Computed values

Crystal & Space group & System & Theory & Result \\
\hline
MgZn3Se4 & I-42m & - & PBE & theoretical band gap 1.4 eV \\
LiC & Immm & pressurized to 2 GPa & HSE06@PBE & theoretical band gap 4.6 eV \\
CuInO$_{2}$ & P6$_{3}$/mmc & with the lattice vectors of CuGaO$_{2}$ & HSE06 & theoretical band gap 2.4 eV \\
GaYN2 & P-4m2 & - & HSE06@PBE & theoretical smallest direct gap 2.966 eV \\